Calculated properties

r²SCAN run on Li2AgSn (F-43m) finished: bulk elastic modulus = 52 GPa
DD-RSH-CAM with spin-orbit coupling run on AsTeSe2 (P1) finished: offset of the lowest direct gap above the band gap calculated with DD-RSH-CAM = 0.04 eV
r²SCAN run on Zr3B4 (Immm) finished: cell volume per atom = 12.1 Å³/atom
HSE06 run on trigonal TmCuTe2 (P3m1, #156) finished: κph at 300 K along the most thermally conductive direction, from the BTE at the HSE06 level = 2.92 W/(m K)
strained cells' stresses (r2SCAN) run on greenockite (cadmium sulfide) finished: longitudinal elastic constant cl (input to AMSET) = 83 GPa
r²SCAN run on monoclinic Ga2Se5 (C2/c, #15) finished: crystal density = 4.74 g/cc, formation energy with respect to competing phases = 24 meV per atom, cohesive energy of the solid = 3.10 eV per atom
r2SCAN+rVV10 run on Ba2HgI6 (P21/c) finished: net spin moment = 0.00 μB per atom
r²SCAN run on cubic Ca4TeS3(100) surface (Pm-3m, #221) finished: surface energy γ = 0.35 J/m^2
r2SCAN+U run on triclinic Sr4SnN4 (P-1, #2) finished: G-modulus = 34 GPa, elastic modulus = 88 GPa
r2SCAN+rVV10 with the gap of HSE06, with independent particles run on defect chalcopyrite HgIn2Te4 (I-4) finished: maximum principal long-wavelength index of refraction = 3.09, oscillator energy in the single-oscillator model of refractive index dispersion = 3.5 eV
r2SCAN+D4 run on AcSiSe3 (P21/c) finished: frequency of the lowest-lying optical mode = 51 1/cm, highest phonon frequency at Γ with the non-analytical term correction = 546 1/cm, combined spectral width of the hyperbolic regions = 117.3 1/cm, wavenumber of the lowest infrared-active vibration = 57 1/cm
Boltzmann equation in PBEsol run on In2TeSe2 (I41md), temperature: 300 finished: directionally averaged lattice thermal conductivity κl at 300 K from the phonon BTE with PBEsol force constants = 0.57 W/(m K), smallest principal value of the PBEsol BTE lattice thermal conductivity tensor at 300 K = 0.52 W/(m K), ratio of κph in the most conductive direction to that in the least conductive (300 K, Boltzmann equation, PBEsol) = 1.15, average phonon linewidth-to-frequency ratio at 300 K from the Boltzmann transport equation with PBEsol = 4.31 %, coherence fraction κC/κL at 300 K (PBEsol, BTE) = 14.06 %